First-principles data

Compound	Space group	Method	Result
rhombohedral Cu₉In₂Sc	R3̄m	DFT (r2SCAN)	mean Bader basin volume (Sc) 11.7 Å³; mean Bader basin volume (Cu) 13.4 Å³; mean Bader basin volume (In) 18.3 Å³
cubic InIrRhY	F4̄3m	DFT (r2SCAN)	mean Bader basin volume (Y) 13.0 Å³; mean Bader basin volume (Rh) 19.8 Å³; mean Bader basin volume (Ir) 23.3 Å³; mean Bader basin volume (In) 16.3 Å³
triclinic C₁₀H₆N₆O₃	P1̄	r²SCAN+rVV10	mean Bader basin volume (C) 10.1 Å³; mean Bader basin volume (H) 5.5 Å³; mean Bader basin volume (O) 16.6 Å³; mean Bader basin volume (N) 12.3 Å³
Sr2V3O8(OH)	P21/m	r²SCAN+U	mean Bader basin volume (Sr) 16.8 Å³; mean Bader basin volume (V) 7.5 Å³; mean Bader basin volume (O) 14.7 Å³; mean Bader basin volume (H) 1.4 Å³
monoclinic Ba₅LaO₆	C2/m	DFT (r2SCAN)	mean Bader basin volume (Ba) 25.2 Å³; mean Bader basin volume (La) 19.7 Å³; mean Bader basin volume (O) 16.5 Å³
orthorhombic AcHSn	Cmcm	DFT (r2SCAN)	mean Bader basin volume (Ac) 26.4 Å³; mean Bader basin volume (Sn) 34.3 Å³; mean Bader basin volume (H) 9.8 Å³
BaYAuSe3	Cmcm	r²SCAN+rVV10	mean Bader basin volume (Ba) 26.4 Å³; mean Bader basin volume (Y) 15.1 Å³; mean Bader basin volume (Au) 23.5 Å³; mean Bader basin volume (Se) 31.1 Å³
orthorhombic BaCo₆Cu₂O₂₄Sr₇	Amm2	r²SCAN+U	mean Bader basin volume (Ba) 19.4 Å³; mean Bader basin volume (Sr) 15.0 Å³; mean Bader basin volume (Cu) 7.5 Å³; mean Bader basin volume (Co) 6.7 Å³; mean Bader basin volume (O) 11.5 Å³